Simulation summary

PBEsol predicts that a (001)-oriented film of CoNi (about 8 Å thick ({10-11} on the underlying hexagonal axes), with Fe for the outermost Co) has a DOS near E$_F$ (about ±0.2 eV) of 1.267 states/eV per atom, a spin polarisation in the vicinity of the Fermi level of -73.95 % and a largest atomic spin magnetic moment of 2.747 Bohr magnetons.

LDA predicts that the (1 1 0) surface plane of TiCu$_2$Ga (Fm$\bar{3}$m) (4.2 Å film) has a DOS near E$_F$ (about ±0.2 eV) of 0.888 states/eV per atom.

r2SCAN predicts that the (1 1 0) surface plane of Fe$_3$AlSi$_2$ (P4/mmm) (3.9 Å film) has a DOS near E$_F$ (about ±0.2 eV) of 0.649 states/eV per atom, a spin polarisation in the vicinity of the Fermi level of -49.21 % and a largest atomic spin magnetic moment of 2.512 Bohr magnetons.

r2SCAN predicts that Ti$_3$Sn$_2$N$_5$ (C2/m) has a DOS near E$_F$ (about ±0.2 eV) of 0.415 states/eV per atom.

r2SCAN predicts that the (0 1 0) surface plane of YPt$_2$In (P2$_1$/m) (4.4 Å film) (remark: doubtful) has a DOS near E$_F$ (about ±0.2 eV) of 0.409 states/eV per atom.

HSE03 gives Au2Ag3Cu2 (Cmmm) a DOS near E$_F$ (about ±0.2 eV) of 0.231 states/eV per atom.

HSE12 gives Nb2Te3 (C2/m) a DOS near E$_F$ (about ±0.2 eV) of 0.314 states/eV per atom.

PBEsol+SOC gives a (010)-oriented film of CaPtGa$_2$ (about 10 Å thick, with Eu for the outermost Ca) a DOS near E$_F$ (about ±0.2 eV) of 0.901 states/eV per atom, a largest atomic spin magnetic moment of 6.529 Bohr magnetons and a largest single-atom μ$_{orb}$ (magnitude) of 0.321 Bohr magnetons.

HSE06 gives a (110)-oriented film of Zr$_5$In$_3$ (about 8 Å thick ({101} on the underlying tetragonal axes), with Sn for the outermost In) a DOS near E$_F$ (about ±0.2 eV) of 0.820 states/eV per atom.

r2SCAN predicts that the (11$\bar{2}$0) surface plane of Nb$_2$WTiC$_4$ (R3m) (7.7 Å film) has a DOS near E$_F$ (about ±0.2 eV) of 0.448 states/eV per atom.

r2SCAN+D3(BJ) gives MgYAuCu (F$\bar{4}$3m) a DOS near E$_F$ (about ±0.2 eV) of 0.583 states/eV per atom and an average electron speed at the Fermi level of 6.162 10⁵ m/s.

PBEsol predicts that a (001)-oriented film of Ca$_2$ScO$_3$ (about 10 Å thick ({110} on the underlying cubic axes), with Mg for the outermost Ca) has a DOS near E$_F$ (about ±0.2 eV) of 0.277 states/eV per atom.